DFT results

According to PET-OMAD-S (machine-learned potential), the (010) Ta<sub>2</sub>WMo<sub>2</sub> surface in Fmmm, no. 69 (film 6.8 angstroms in thickness) has a surface energy of 2.94 J/m2.

According to MS2, the (11-20) surface of TlBiTe2 in R-3m (9.0 Å film) (remark: doubtful: it includes the strain energy of another functional's geometry) has a surface energy of 0.32 J/m2.

At the PBEsol level, the (100) ordered Mg<sub>0.6</sub>Zn<sub>0.4</sub>O surface in C2/m, no. 12 (film 13.0 angstroms in thickness) shows a surface energy of 2.61 J/m2.

At the LDA level, the (1 0 0) facet of orthorhombic AgCuAs2S2 in Pmn2_1, orthorhombic (7.8 Å film) (remark: doubtful: it includes the strain energy of another functional's geometry) shows a surface energy of 0.64 J/m2.